DFT results

compound; space group; theory; remark; result
Te5Se3O16; Pm; rVV10; -; cell volume per atom 15.8 Å³/atom
tetragonal BaMg2P2; I4/mmm, No. 139; DFT-PBEsol; -; cell volume per atom 23.3 Å³/atom
orthorhombic La2Pt2O3N; Fmmm, No. 69; r2SCAN+rVV10; -; cell volume per atom 14.4 Å³/atom
LaGaSi; C2/m; DFT (LDA); -; cell volume per atom 21.1 Å³/atom
tetragonal ZrPd2Ag; I4/mmm, No. 139; MACE-MPA-0 (machine-learned potential); -; incompressibility 152 GPa
hexagonal AgCu6In; P-6m2, No. 187; hybrid DFT (HSE06); without LO-TO splitting; highest-frequency Γ mode without LO–TO splitting 211 cm⁻¹
orthorhombic ordered Mg0.25Cd0.25Zn0.5Te; Amm2, No. 38; optB88-vdW; -; reciprocal of the direction-averaged inverse hole effective mass 0.181 m0
triclinic KYIn2I2Cl4; P1, No. 1; hybrid DFT (HSE06); -; cell volume per atom 38.9 Å³/atom
MgBiSbF8; Cm; DFT (LDA); -; cell volume per atom 13.2 Å³/atom
tetragonal YVIr2Al; I-4m2, No. 119; HSEsol; -; calculated bandgap 0.00 eV
monoclinic CsKScBiTe4; P2/m, No. 10; DFT-PBEsol; doubtful; effective mass of electrons 0.21 m0
orthorhombic RbBa2TaO5; Immm, No. 71; hybrid DFT (HSE06); -; θ_D from the mean sound velocity 304.9 K